First-principles data

According to LDA+U, Li2PbTiO4 (lithium lead titanium oxide) in I-4m2, No. 119 (P = 6 GPa) has a directionally averaged hole effective mass (harmonic mean) of 0.604 m₀.
At the MACE-MPA-0 (machine-learned potential) level, TaTiB2 in R-3m shows a frequency of the lowest Γ-point optical mode (negative values denote imaginary frequencies) of 205.8 cm-1.
At the rev-vdW-DF2 level, Ge2Ga2O5 in P-3m1, No. 164 (P = 1 GPa) shows a cell parameter a of 3.097 Å, a c of 12.70 Å, a D_calc of 5.741 g/cm³, a ⟨d_NN⟩ of 2.128 Å, a shortest O–neighbor distance in the first coordination shell of 1.918 Å and a longest O–X distance (X = first-shell neighbor) of 2.338 Å.
According to DFT-r2SCAN, HfO2 (hafnium oxide) in P42/nmc, No. 137 (remark: doubtful: it includes the strain energy of another functional's geometry) has a relative energy (fluorite-type polymorph taken as zero) of -30.81 meV per atom.